PBEsol run on tetragonal Sc2YAlN4 [#99] finished: lowest optical phonon at the zone centre (negative if imaginary) = -179.5 cm⁻¹
SevenNet-0 (machine-learned potential) run on orthorhombic NiGe3S4 [#47] finished: lowest optical phonon at the zone centre (negative if imaginary) = -186.0 cm⁻¹
PET-OMAD-S (machine-learned potential) run on rhombohedral Au2CuSn4 [#166] finished: lowest optical phonon at the zone centre (negative if imaginary) = 35.56 cm⁻¹
MACE-MPA-0 (machine-learned potential) run on monoclinic RuInO4 [#14] finished: lowest optical phonon at the zone centre (negative if imaginary) = 84.84 cm⁻¹